α-cristobalite SiO2(101) with 4.9 Q3 silanols (single Si-OH) per nm², reaction O-H* + VCp2 → O-V(C5H5)* + CpH (first ligand exchange), periodic surface cell, 1.63 nm² / r²SCAN+rVV10 / zero-point correction to the activation barrier (from the adsorbed state): -0.15 eV / zero-point correction to the transition-state energy (relative to the separated reactants): -0.14 eV / zero-point correction to the adsorption energy before reaction: 0.01 eV
a single Co adatom on two layers of pseudomorphic Ir on Rh(111) / RPBE (remark: not checked against measurements; the added element's arrangement is assumed) / hopping diffusion barrier in the easiest direction: 0.209 eV
baddeleyite (zirconium oxide), Sc–Y defect pair (Sc(Zr)–Y(Zr)), charge -1, spin 1/2, about C1 symmetry, nucleus: O with 2 Zr at 2.00 to 2.12 Å and 1 Y at 2.17 Å, 2.9 Å from the atom with the most spin / DD-PBE0 on HSE06 geometries (remark: this charge is never the stable one) / isotropic ¹⁷O hyperfine coupling a: -5.19 MHz / axial ¹⁷O hyperfine coupling b (A∥ = a + 2b): -4.80 MHz / quadrupole coupling eQVzz/h of ¹⁷O: -0.90 MHz / net spin on the atom (in its Voronoi cell): 0.026 electrons
rock-salt magnesium monoxide, B–F defect pair (B(Mg)–F(O)), charge -1, spin 1/2, about Cs symmetry, nucleus: F with 4 Mg at 1.88 to 2.18 Å, part of the defect, 2.55 Å from the atom with the most spin / PBEsol on HSE06 geometries (remark: in a test radical the isotropic part was over 25% off the all-electron value) / isotropic ¹⁹F hyperfine coupling a: 61.3 MHz / axial ¹⁹F hyperfine coupling b (A∥ = a + 2b): 18.9 MHz